{"formula": "a-SiO2 surface at a coverage of 4.1 OH/nm²", "case": "band of the O-H stretch of hydrogen-bonded OH bonded to Si (the highest in wavenumber of 3 such; one mode per cell) at the reacting site after the step O-H* + Hf(NEtMe)4 → O-Hf(NEtMe)3* + HNEtMe, cell covering 1.5 square nanometres", "xc": "r²SCAN+rVV10", "remark": "one small patch, and a learned potential made the glass; the product may have lower forms", "average length of the stretching bonds [Å]": 0.981, "Cartesian force constant of the bonded pair projected onto the bond axis [eV/Å²]": 40.4, "d(H···O) [Å]": 1.80}
{"formula": "otherwise H-covered Si(110)", "case": "band of the Si-H stretch of SiH bonded to three Si (3 modes per cell) at the reacting site after the step PH3(g) → PH2* + H* (at two bonded surface atoms (bare Si and bare Si)), 1.3 nm² cell", "xc": "PBEsol", "remark": "the product may have lower forms", "average length of the stretching bonds [Å]": 1.509}